Relaxed structures from a DFT study of Co(acac)2 adsorbed on Si-terminated CoSi2(111) precovered with 2.7 N(CH3)2 per nm²

They can include metastable forms and reference structures, such as a clean host or a free molecule. Learned potentials proposed many of the starting structures, and made any amorphous part.

A slab (C18Co49H38N4O4Si96, net moment 1.1 μB), relaxed in rev-vdW-DF2 with the first 72 atoms held:
209
Lattice="13.1029 0 0 -6.5515 11.3475 0 0 0 30" pbc="T T F"
Si 4.368 0 6
Si 10.919 0 6
Si 1.092 1.891 6
Si 7.643 1.891 6
Si -2.184 3.783 6
Si 4.368 3.783 6
Si 1.092 5.674 6
Si 7.643 5.674 6
Si -2.184 7.565 6
Si 4.368 7.565 6
Si -5.46 9.456 6
Si 1.092 9.456 6
Co 2.184 0 6.772
Co 8.735 0 6.772
Co -1.092 1.891 6.772
Co 5.46 1.891 6.772
Co 2.184 3.783 6.772
Co 8.735 3.783 6.772
Co -1.092 5.674 6.772
Co 5.459 5.674 6.772
Co -4.368 7.565 6.772
Co 2.184 7.565 6.772
Co -1.092 9.456 6.772
Co 5.459 9.456 6.772
Si 0 0 7.544
Si 6.551 0 7.544
Si 3.276 1.891 7.544
Si 9.827 1.891 7.544
Si 0 3.783 7.544
Si 6.551 3.783 7.544
Si -3.276 5.674 7.544
Si 3.276 5.674 7.544
Si 0 7.565 7.544
Si 6.551 7.565 7.544
Si -3.276 9.456 7.544
Si 3.276 9.456 7.544
Si 2.184 0 9.088
Si 8.735 0 9.088
Si -1.092 1.891 9.088
Si 5.46 1.891 9.088
Si 2.184 3.783 9.088
Si 8.735 3.783 9.088
Si -1.092 5.674 9.088
Si 5.459 5.674 9.088
Si -4.368 7.565 9.088
Si 2.184 7.565 9.088
Si -1.092 9.456 9.088
Si 5.459 9.456 9.088
Co 0 0 9.861
Co 6.551 0 9.861
Co 3.276 1.891 9.861
Co 9.827 1.891 9.861
Co 0 3.783 9.861
Co 6.551 3.783 9.861
Co -3.276 5.674 9.861
Co 3.276 5.674 9.861
Co 0 7.565 9.861
Co 6.551 7.565 9.861
Co -3.276 9.456 9.861
Co 3.276 9.456 9.861
Si 4.368 0 10.633
Si 10.919 0 10.633
Si 1.092 1.891 10.633
Si 7.643 1.891 10.633
Si -2.184 3.783 10.633
Si 4.368 3.783 10.633
Si 1.092 5.674 10.633
Si 7.643 5.674 10.633
Si -2.184 7.565 10.633
Si 4.368 7.565 10.633
Si -5.46 9.456 10.633
Si 1.092 9.456 10.633
Si 3.263 1.893 12.188
Si 9.799 1.888 12.175
Si 0.01 3.777 12.171
Si 6.554 3.804 12.173
Si -3.269 5.662 12.174
Si 3.301 5.661 12.185
Si -0.02 7.565 12.18
Si 6.551 7.565 12.176
Si -3.27 9.472 12.187
Si 3.27 9.467 12.173
Si -0.011 11.336 12.174
Si 6.556 11.331 12.186
Co 7.598 1.894 12.936
Co 10.933 3.752 12.936
Co 1.111 5.673 12.906
Co 4.368 7.573 12.934
Co 4.374 0.023 12.967
Co 10.92 0.024 12.951
Co 1.069 1.886 12.961
Co 4.39 3.762 12.958
Co 7.66 5.695 12.955
Co -2.22 7.572 12.965
Co -5.442 9.433 12.959
Co 1.08 9.446 12.953
Si 8.734 3.778 13.648
Si -1.083 5.675 13.633
Si 8.716 0.005 13.651
Si 2.194 3.777 13.69
Si 5.466 5.684 13.701
Si 2.192 7.566 13.712
Si -1.106 9.458 13.715
Si 5.46 9.458 13.664
Si -4.371 11.341 13.697
Si 5.456 1.887 13.796
Si 12.012 1.886 13.781
Si 8.722 7.574 13.802
Si 7.6 1.909 15.235
Si -2.134 3.744 15.228
Si 1.129 5.678 15.191
Si 4.386 0.039 15.282
Si 10.909 0.063 15.258
Si 1.047 1.914 15.266
Si 4.426 3.764 15.261
Si 7.677 5.721 15.257
Si -2.251 7.541 15.271
Si 4.36 7.577 15.268
Si 1.073 9.411 15.251
Si 7.604 9.383 15.294
Co 8.679 0.006 15.916
Co 8.752 3.787 15.91
Co -1.064 5.666 15.896
Co 5.401 9.491 15.927
Co 2.149 -0.001 15.975
Co 2.204 3.774 15.99
Co 5.504 5.697 15.996
Co -1.175 9.425 16.021
Co 2.189 7.496 16.09
Co -1.104 1.913 16.239
Co 5.482 1.873 16.258
Co 8.68 7.558 16.254
Si 3.225 1.859 16.622
Si 9.74 1.869 16.581
Si -3.2 5.597 16.616
Si 3.336 5.63 16.566
Si -0.033 7.548 16.577
Si -3.326 9.527 16.65
Si 6.533 11.282 16.627
Si 0.064 3.916 16.732
Si 6.625 3.873 16.687
Si 3.238 9.51 16.66
Si -0.013 11.204 16.756
Si 6.401 7.619 16.934
N -0.585 2.886 18.09
N 6.073 2.864 18.089
N 9.351 6.457 18.099
C 1.834 7.738 18.153
O 0.392 8.065 18.171
H 10.686 3.929 18.325
H -1.99 7.61 18.305
H 7.893 1.797 18.374
H 1.236 1.857 18.367
H 4.237 3.905 18.38
H 7.529 5.415 18.457
C 2.733 8.904 18.51
H -5.468 9.487 18.619
Co -0.531 9.714 18.625
N 6.295 7.865 18.688
H 1.31 5.744 18.836
H 3.71 8.525 18.837
C -1.664 3.413 18.934
C -2.752 7.138 18.929
C 0.381 2.206 18.956
C 7.052 2.19 18.957
C 4.997 3.364 18.956
C 8.425 5.753 18.994
H 5.059 6.228 19.065
O -1.884 10.941 19.133
H 4.243 11.073 19.12
C 1.939 6.592 19.154
H 2.971 6.232 19.259
C 6.988 8.96 19.335
C 2.344 10.072 19.287
H 2.121 0.109 19.364
H -0.097 1.34 19.446
H 8.923 4.875 19.447
O 1.179 10.519 19.405
H 6.567 1.355 19.481
H 4.527 2.509 19.462
H 10.943 2.582 19.464
H -3.24 7.915 19.541
H -2.242 6.423 19.601
C 5.56 7.037 19.614
H 0.75 2.898 19.737
H 7.444 2.905 19.705
H 5.417 4.037 19.726
H -1.256 4.121 19.68
H 8.121 6.429 19.803
H 6.281 9.698 19.767
C 3.47 10.88 19.887
H 3.004 1.459 20.076
H 1.576 6.945 20.137
C 2.744 0.402 20.224
H 4.798 7.615 20.174
H 7.628 8.594 20.164
C -2.581 10.881 20.218
H 9.636 0.485 20.272
H 6.221 6.582 20.381
O -0.615 8.761 20.369
H 3.949 10.319 20.706
H 2.168 0.297 21.153
C -2.329 10.07 21.331
C -1.342 9.072 21.364
H -2.966 10.198 22.205
H -1.249 7.189 22.384
C -1.126 8.258 22.617
H -0.09 8.395 22.964
H -1.815 8.537 23.423

A slab (C18Co49H38N4O4Si96, net moment 1.1 μB), relaxed in rev-vdW-DF2 with the first 72 atoms held:
209
Lattice="13.1029 0 0 -6.5515 11.3475 0 0 0 30" pbc="T T F"
Si 4.368 0 6
Si 10.919 0 6
Si 1.092 1.891 6
Si 7.643 1.891 6
Si -2.184 3.783 6
Si 4.368 3.783 6
Si 1.092 5.674 6
Si 7.643 5.674 6
Si -2.184 7.565 6
Si 4.368 7.565 6
Si -5.46 9.456 6
Si 1.092 9.456 6
Co 2.184 0 6.772
Co 8.735 0 6.772
Co -1.092 1.891 6.772
Co 5.46 1.891 6.772
Co 2.184 3.783 6.772
Co 8.735 3.783 6.772
Co -1.092 5.674 6.772
Co 5.459 5.674 6.772
Co -4.368 7.565 6.772
Co 2.184 7.565 6.772
Co -1.092 9.456 6.772
Co 5.459 9.456 6.772
Si 0 0 7.544
Si 6.551 0 7.544
Si 3.276 1.891 7.544
Si 9.827 1.891 7.544
Si 0 3.783 7.544
Si 6.551 3.783 7.544
Si -3.276 5.674 7.544
Si 3.276 5.674 7.544
Si 0 7.565 7.544
Si 6.551 7.565 7.544
Si -3.276 9.456 7.544
Si 3.276 9.456 7.544
Si 2.184 0 9.088
Si 8.735 0 9.088
Si -1.092 1.891 9.088
Si 5.46 1.891 9.088
Si 2.184 3.783 9.088
Si 8.735 3.783 9.088
Si -1.092 5.674 9.088
Si 5.459 5.674 9.088
Si -4.368 7.565 9.088
Si 2.184 7.565 9.088
Si -1.092 9.456 9.088
Si 5.459 9.456 9.088
Co 0 0 9.861
Co 6.551 0 9.861
Co 3.276 1.891 9.861
Co 9.827 1.891 9.861
Co 0 3.783 9.861
Co 6.551 3.783 9.861
Co -3.276 5.674 9.861
Co 3.276 5.674 9.861
Co 0 7.565 9.861
Co 6.551 7.565 9.861
Co -3.276 9.456 9.861
Co 3.276 9.456 9.861
Si 4.368 0 10.633
Si 10.919 0 10.633
Si 1.092 1.891 10.633
Si 7.643 1.891 10.633
Si -2.184 3.783 10.633
Si 4.368 3.783 10.633
Si 1.092 5.674 10.633
Si 7.643 5.674 10.633
Si -2.184 7.565 10.633
Si 4.368 7.565 10.633
Si -5.46 9.456 10.633
Si 1.092 9.456 10.633
Si 3.263 1.893 12.188
Si 9.798 1.888 12.175
Si 0.009 3.778 12.171
Si 6.553 3.804 12.173
Si -3.27 5.662 12.174
Si 3.3 5.662 12.185
Si -0.02 7.565 12.18
Si 6.55 7.566 12.176
Si -3.27 9.473 12.187
Si 3.269 9.467 12.173
Si -0.012 11.337 12.174
Si 6.556 11.332 12.186
Co 7.597 1.895 12.936
Co 10.932 3.752 12.936
Co 1.111 5.673 12.907
Co 4.367 7.573 12.934
Co 4.373 0.023 12.967
Co 10.919 0.024 12.951
Co 1.068 1.886 12.961
Co 4.389 3.762 12.959
Co 7.66 5.696 12.955
Co -2.22 7.572 12.965
Co -5.443 9.433 12.959
Co 1.079 9.447 12.953
Si 8.733 3.778 13.647
Si -1.083 5.675 13.633
Si 8.715 0.006 13.651
Si 2.193 3.777 13.69
Si 5.465 5.685 13.701
Si 2.192 7.567 13.713
Si -1.107 9.458 13.715
Si 5.459 9.458 13.664
Si -4.371 11.342 13.697
Si 5.455 1.888 13.796
Si 12.012 1.886 13.781
Si 8.721 7.574 13.802
Si 7.598 1.91 15.235
Si -2.135 3.745 15.227
Si 1.128 5.679 15.191
Si 4.384 0.04 15.282
Si 10.908 0.064 15.258
Si 1.045 1.915 15.266
Si 4.424 3.765 15.261
Si 7.676 5.722 15.256
Si -2.253 7.542 15.271
Si 4.358 7.578 15.268
Si 1.071 9.412 15.251
Si 7.602 9.383 15.294
Co 8.678 0.006 15.916
Co 8.751 3.788 15.909
Co -1.066 5.667 15.896
Co 5.399 9.492 15.927
Co 2.147 0 15.975
Co 2.203 3.774 15.991
Co 5.503 5.698 15.996
Co -1.177 9.426 16.02
Co 2.187 7.497 16.091
Co -1.105 1.914 16.238
Co 5.48 1.874 16.258
Co 8.678 7.559 16.253
Si 3.224 1.859 16.623
Si 9.739 1.869 16.58
Si -3.201 5.598 16.616
Si 3.335 5.631 16.567
Si -0.035 7.549 16.577
Si -3.327 9.527 16.649
Si 6.531 11.283 16.626
Si 0.063 3.917 16.731
Si 6.624 3.873 16.685
Si 3.236 9.511 16.662
Si -0.014 11.205 16.755
Si 6.399 7.62 16.934
N -0.589 2.887 18.09
N 6.073 2.866 18.089
N 9.348 6.457 18.098
C 1.83 7.739 18.154
O 0.388 8.066 18.172
H 10.682 3.931 18.324
H -1.993 7.611 18.304
H 7.893 1.798 18.373
H 1.231 1.857 18.366
H 4.237 3.906 18.382
H 7.526 5.416 18.455
C 2.729 8.905 18.511
H -5.467 9.486 18.619
Co -0.535 9.715 18.624
N 6.293 7.866 18.687
H 1.306 5.745 18.836
H 3.705 8.526 18.838
C -1.668 3.416 18.933
C -2.756 7.138 18.928
C 0.377 2.207 18.955
C 7.053 2.191 18.956
C 5.001 3.369 18.957
C 8.422 5.753 18.993
H 5.053 6.232 19.065
O -1.886 10.947 19.128
H 4.237 11.074 19.123
C 1.934 6.593 19.154
H 2.967 6.233 19.261
C 6.986 8.961 19.335
C 2.339 10.072 19.288
H 2.105 0.101 19.374
H -0.102 1.341 19.446
H 8.92 4.876 19.446
O 1.174 10.518 19.407
H 6.568 1.357 19.481
H 4.534 2.517 19.472
H 10.939 2.585 19.463
H -3.243 7.916 19.539
H -2.245 6.424 19.6
C 5.556 7.039 19.613
H 0.747 2.899 19.736
H 7.447 2.907 19.704
H 5.423 4.048 19.722
H -1.259 4.123 19.678
H 8.117 6.43 19.801
H 6.28 9.701 19.764
C 3.464 10.881 19.889
H 3.002 1.467 20.033
H 1.571 6.945 20.138
C 2.742 0.415 20.215
H 4.796 7.619 20.175
H 7.624 8.595 20.166
C -2.586 10.89 20.211
H 9.63 0.485 20.275
H 6.217 6.582 20.38
O -0.629 8.761 20.367
H 3.943 10.319 20.708
H 2.181 0.336 21.155
C -2.341 10.077 21.325
C -1.362 9.071 21.358
H -2.98 10.207 22.197
H -1.392 7.187 22.377
C -1.169 8.241 22.604
H -0.114 8.288 22.913
H -1.806 8.574 23.432

A slab (C18Co49H38N4O4Si96, net moment 1.1 μB), relaxed in rev-vdW-DF2 with the first 72 atoms held:
209
Lattice="13.1029 0 0 -6.5515 11.3475 0 0 0 30" pbc="T T F"
Si 4.368 0 6
Si 10.919 0 6
Si 1.092 1.891 6
Si 7.643 1.891 6
Si -2.184 3.783 6
Si 4.368 3.783 6
Si 1.092 5.674 6
Si 7.643 5.674 6
Si -2.184 7.565 6
Si 4.368 7.565 6
Si -5.46 9.456 6
Si 1.092 9.456 6
Co 2.184 0 6.772
Co 8.735 0 6.772
Co -1.092 1.891 6.772
Co 5.46 1.891 6.772
Co 2.184 3.783 6.772
Co 8.735 3.783 6.772
Co -1.092 5.674 6.772
Co 5.459 5.674 6.772
Co -4.368 7.565 6.772
Co 2.184 7.565 6.772
Co -1.092 9.456 6.772
Co 5.459 9.456 6.772
Si 0 0 7.544
Si 6.551 0 7.544
Si 3.276 1.891 7.544
Si 9.827 1.891 7.544
Si 0 3.783 7.544
Si 6.551 3.783 7.544
Si -3.276 5.674 7.544
Si 3.276 5.674 7.544
Si 0 7.565 7.544
Si 6.551 7.565 7.544
Si -3.276 9.456 7.544
Si 3.276 9.456 7.544
Si 2.184 0 9.088
Si 8.735 0 9.088
Si -1.092 1.891 9.088
Si 5.46 1.891 9.088
Si 2.184 3.783 9.088
Si 8.735 3.783 9.088
Si -1.092 5.674 9.088
Si 5.459 5.674 9.088
Si -4.368 7.565 9.088
Si 2.184 7.565 9.088
Si -1.092 9.456 9.088
Si 5.459 9.456 9.088
Co 0 0 9.861
Co 6.551 0 9.861
Co 3.276 1.891 9.861
Co 9.827 1.891 9.861
Co 0 3.783 9.861
Co 6.551 3.783 9.861
Co -3.276 5.674 9.861
Co 3.276 5.674 9.861
Co 0 7.565 9.861
Co 6.551 7.565 9.861
Co -3.276 9.456 9.861
Co 3.276 9.456 9.861
Si 4.368 0 10.633
Si 10.919 0 10.633
Si 1.092 1.891 10.633
Si 7.643 1.891 10.633
Si -2.184 3.783 10.633
Si 4.368 3.783 10.633
Si 1.092 5.674 10.633
Si 7.643 5.674 10.633
Si -2.184 7.565 10.633
Si 4.368 7.565 10.633
Si -5.46 9.456 10.633
Si 1.092 9.456 10.633
Si 3.264 1.893 12.188
Si 9.799 1.888 12.175
Si 0.01 3.777 12.171
Si 6.554 3.804 12.173
Si -3.269 5.662 12.174
Si 3.301 5.661 12.185
Si -0.02 7.565 12.18
Si 6.551 7.565 12.176
Si -3.269 9.472 12.187
Si 3.27 9.467 12.173
Si -0.011 11.336 12.174
Si 6.557 11.331 12.186
Co 7.598 1.894 12.936
Co 10.933 3.752 12.936
Co 1.111 5.673 12.906
Co 4.368 7.573 12.934
Co 4.374 0.023 12.967
Co 10.92 0.024 12.951
Co 1.069 1.886 12.961
Co 4.39 3.762 12.958
Co 7.66 5.695 12.955
Co -2.219 7.572 12.965
Co -5.442 9.433 12.959
Co 1.08 9.446 12.953
Si 8.734 3.778 13.648
Si -1.083 5.675 13.633
Si 8.716 0.005 13.651
Si 2.194 3.777 13.69
Si 5.466 5.684 13.701
Si 2.193 7.566 13.712
Si -1.106 9.458 13.715
Si 5.46 9.458 13.664
Si -4.371 11.341 13.697
Si 5.456 1.887 13.796
Si 12.013 1.886 13.781
Si 8.722 7.574 13.802
Si 7.6 1.909 15.235
Si -2.134 3.744 15.228
Si 1.129 5.678 15.191
Si 4.386 0.039 15.282
Si 10.909 0.063 15.259
Si 1.047 1.914 15.266
Si 4.426 3.764 15.261
Si 7.677 5.722 15.257
Si -2.251 7.541 15.271
Si 4.36 7.577 15.268
Si 1.073 9.411 15.251
Si 7.604 9.383 15.294
Co 8.679 0.006 15.916
Co 8.753 3.787 15.91
Co -1.064 5.666 15.896
Co 5.401 9.491 15.927
Co 2.149 -0.001 15.975
Co 2.204 3.774 15.99
Co 5.504 5.697 15.996
Co -1.175 9.425 16.021
Co 2.189 7.496 16.09
Co -1.104 1.913 16.239
Co 5.482 1.873 16.258
Co 8.681 7.559 16.254
Si 3.225 1.859 16.622
Si 9.74 1.869 16.581
Si -3.199 5.597 16.617
Si 3.337 5.63 16.566
Si -0.033 7.548 16.577
Si -3.325 9.527 16.65
Si 6.533 11.282 16.627
Si 0.065 3.916 16.732
Si 6.626 3.873 16.686
Si 3.239 9.51 16.66
Si -0.013 11.204 16.756
Si 6.402 7.619 16.934
N -0.585 2.886 18.09
N 6.073 2.864 18.089
N 9.352 6.457 18.099
C 1.834 7.738 18.153
O 0.392 8.065 18.171
H 10.686 3.929 18.325
H -1.989 7.61 18.305
H 7.893 1.797 18.374
H 1.237 1.858 18.367
H 4.237 3.905 18.38
H 7.53 5.415 18.457
C 2.733 8.904 18.51
H -5.467 9.487 18.619
Co -0.53 9.714 18.625
N 6.296 7.865 18.687
H 1.309 5.744 18.836
H 3.71 8.524 18.837
C -1.664 3.413 18.934
C -2.752 7.138 18.93
C 0.381 2.206 18.956
C 7.052 2.19 18.957
C 4.998 3.364 18.956
C 8.426 5.753 18.994
H 5.059 6.228 19.065
O -1.884 10.941 19.133
H 4.243 11.072 19.121
C 1.938 6.592 19.154
H 2.971 6.232 19.259
C 6.989 8.96 19.335
C 2.344 10.071 19.287
H 2.124 0.114 19.364
H -0.096 1.339 19.446
H 8.924 4.875 19.447
O 1.18 10.519 19.405
H 6.568 1.355 19.481
H 4.527 2.509 19.462
H 10.942 2.582 19.464
H -3.238 7.914 19.541
H -2.241 6.423 19.601
C 5.56 7.037 19.613
H 0.75 2.898 19.738
H 7.445 2.906 19.705
H 5.418 4.037 19.726
H -1.256 4.121 19.68
H 8.121 6.429 19.803
H 6.282 9.698 19.767
C 3.471 10.879 19.887
H 3.006 1.462 20.082
H 1.576 6.945 20.137
C 2.746 0.403 20.226
H 4.798 7.615 20.174
H 7.629 8.593 20.164
C -2.579 10.883 20.219
H 9.637 0.483 20.274
H 6.221 6.581 20.381
O -0.614 8.762 20.37
H 3.95 10.317 20.706
H 2.168 0.296 21.154
C -2.325 10.074 21.333
C -1.338 9.075 21.366
H -2.96 10.204 22.208
H -1.244 7.195 22.39
C -1.119 8.264 22.62
H -0.083 8.401 22.964
H -1.806 8.546 23.427

A slab (C18Co49H38N4O4Si96, net moment 0.9 μB), relaxed in rev-vdW-DF2 with the first 72 atoms held:
209
Lattice="13.1029 0 0 -6.5515 11.3475 0 0 0 30" pbc="T T F"
Si 4.368 0 6
Si 10.919 0 6
Si 1.092 1.891 6
Si 7.643 1.891 6
Si -2.184 3.783 6
Si 4.368 3.783 6
Si 1.092 5.674 6
Si 7.643 5.674 6
Si -2.184 7.565 6
Si 4.368 7.565 6
Si -5.46 9.456 6
Si 1.092 9.456 6
Co 2.184 0 6.772
Co 8.735 0 6.772
Co -1.092 1.891 6.772
Co 5.46 1.891 6.772
Co 2.184 3.783 6.772
Co 8.735 3.783 6.772
Co -1.092 5.674 6.772
Co 5.459 5.674 6.772
Co -4.368 7.565 6.772
Co 2.184 7.565 6.772
Co -1.092 9.456 6.772
Co 5.459 9.456 6.772
Si 0 0 7.544
Si 6.551 0 7.544
Si 3.276 1.891 7.544
Si 9.827 1.891 7.544
Si 0 3.783 7.544
Si 6.551 3.783 7.544
Si -3.276 5.674 7.544
Si 3.276 5.674 7.544
Si 0 7.565 7.544
Si 6.551 7.565 7.544
Si -3.276 9.456 7.544
Si 3.276 9.456 7.544
Si 2.184 0 9.088
Si 8.735 0 9.088
Si -1.092 1.891 9.088
Si 5.46 1.891 9.088
Si 2.184 3.783 9.088
Si 8.735 3.783 9.088
Si -1.092 5.674 9.088
Si 5.459 5.674 9.088
Si -4.368 7.565 9.088
Si 2.184 7.565 9.088
Si -1.092 9.456 9.088
Si 5.459 9.456 9.088
Co 0 0 9.861
Co 6.551 0 9.861
Co 3.276 1.891 9.861
Co 9.827 1.891 9.861
Co 0 3.783 9.861
Co 6.551 3.783 9.861
Co -3.276 5.674 9.861
Co 3.276 5.674 9.861
Co 0 7.565 9.861
Co 6.551 7.565 9.861
Co -3.276 9.456 9.861
Co 3.276 9.456 9.861
Si 4.368 0 10.633
Si 10.919 0 10.633
Si 1.092 1.891 10.633
Si 7.643 1.891 10.633
Si -2.184 3.783 10.633
Si 4.368 3.783 10.633
Si 1.092 5.674 10.633
Si 7.643 5.674 10.633
Si -2.184 7.565 10.633
Si 4.368 7.565 10.633
Si -5.46 9.456 10.633
Si 1.092 9.456 10.633
Si 6.563 0.004 12.196
Si 3.288 1.869 12.178
Si 9.804 1.91 12.184
Si -0.008 3.804 12.183
Si 6.563 3.783 12.174
Si -3.259 5.704 12.183
Si 3.288 5.657 12.176
Si 6.542 7.545 12.185
Si 0.008 7.575 12.174
Si 3.253 9.442 12.185
Si -3.262 9.481 12.183
Si 6.544 11.341 12.17
Co 10.905 0.001 12.902
Co 1.089 1.888 12.895
Co 4.388 3.749 12.935
Co 10.899 3.801 12.945
Co 1.11 5.699 12.941
Co 7.669 5.656 12.949
Co 7.639 9.45 12.907
Co 4.395 0.004 12.992
Co 7.63 1.918 12.996
Co -2.161 7.608 12.95
Co 4.344 7.556 12.953
Co 1.079 9.439 12.995
Si 8.734 0 13.679
Si 11.999 1.896 13.66
Si 2.187 3.773 13.65
Si -1.083 5.694 13.685
Si 5.465 5.661 13.671
Si -4.363 7.575 13.682
Si 5.45 9.45 13.677
Si -4.375 11.346 13.683
Si 5.467 1.883 13.804
Si 8.747 3.789 13.795
Si 2.185 7.563 13.795
Si -1.088 9.477 13.811
Si 1.048 1.888 15.173
Si 4.347 3.725 15.217
Si 1.14 5.654 15.234
Si -2.162 7.604 15.245
Si 7.614 9.459 15.2
Si 4.381 11.345 15.187
Si 4.329 0.02 15.3
Si 7.616 1.97 15.307
Si -2.192 3.796 15.251
Si 7.659 5.649 15.252
Si 4.345 7.531 15.261
Si 1.089 9.4 15.31
Co 2.184 3.759 15.932
Co 5.466 5.636 15.95
Co 2.133 0.013 15.985
Co 8.724 0.02 15.958
Co 12.005 1.889 15.956
Co -1.053 5.697 15.976
Co 8.739 7.556 15.974
Co 5.444 9.442 15.981
Co 5.434 1.921 16.236
Co 8.781 3.796 16.245
Co 2.178 7.558 16.225
Co -1.131 9.502 16.234
Si 6.606 0.039 16.561
Si 9.9 1.824 16.637
Si 0.009 3.765 16.6
Si -3.19 5.733 16.617
Si 6.556 7.561 16.586
Si -3.4 9.478 16.63
Si 3.307 9.551 16.634
Si 13.065 0.001 16.669
Si 3.114 1.888 16.734
Si 6.522 3.84 16.746
Si 3.331 5.578 16.665
Si -0.022 7.528 16.73
N 4.298 1.918 18.115
N 7.715 3.83 18.12
N 2.755 6.541 18.091
N -0.602 8.556 18.12
H 7.692 1.719 18.417
H 4.258 4.027 18.391
H 0.954 5.435 18.351
H 7.685 5.943 18.392
H -2.423 7.499 18.432
H 4.565 7.628 18.365
H 1.262 9.562 18.367
H -2.214 11.16 18.37
C 1.711 5.96 18.946
C 0.378 9.274 18.949
C 4.418 0.728 18.969
C 7.896 2.643 18.973
C 4.31 3.104 18.984
C 7.826 5.024 18.973
C 3.738 7.219 18.956
C -1.672 8.062 18.999
H 6.936 8.974 19.057
H -1.638 3.38 19.204
H 8.923 2.601 19.367
H 8.822 5.048 19.447
H -0.079 10.179 19.38
H 5.394 0.739 19.482
H 1.222 6.753 19.533
H 3.262 8.041 19.511
H -2.168 8.912 19.498
H 5.233 3.124 19.584
H 3.618 0.723 19.735
H 0.711 0.902 19.689
H 3.446 3.079 19.675
H 2.158 5.238 19.655
H 4.153 6.501 19.69
H 7.215 2.692 19.842
H 0.047 3.174 19.751
H 7.059 4.989 19.771
H -1.246 7.401 19.778
H 0.704 8.641 19.792
H -4.965 10.043 19.816
C -0.274 0.567 20.015
C -1.002 2.988 20.016
C 7.169 9.552 19.97
C 11.826 1.523 20.214
C 6.068 10.543 20.219
O 10.622 1.246 20.583
O 4.953 10.033 20.616
H 7.23 8.841 20.807
H -1.257 3.538 20.936
Co 3.412 10.941 21.046
O 8.426 0.503 21.508
H 6.042 1.591 21.587
O 2.807 9.306 21.643
H 1.728 6.954 21.888
C 7.409 0.026 22.138
C 1.701 9.068 22.26
C 6.344 1.033 22.485
C 0.72 10.033 22.52
C 1.526 7.645 22.719
H 5.461 0.562 22.931
H 0.519 7.46 23.113
H -0.18 9.731 23.054
H 6.755 1.768 23.194
H 2.263 7.422 23.506
